First-principles data

- NiBe3 (Pm-3m), (111) surface, no spin: DFT (r2SCAN) vacuum work function 5.2 eV
- SrRh2Bi2(101) surface (P4/nmm): DFT (r2SCAN) vacuum work function 3.2 eV
- U2Cr2C3(201) surface (C2/m), NM calculation: DFT (PBEsol) vacuum work function 3.8 eV
- BaCaAg4 (P6/mmm), (0001) surface: DFT (r2SCAN) vacuum work function 1.9 eV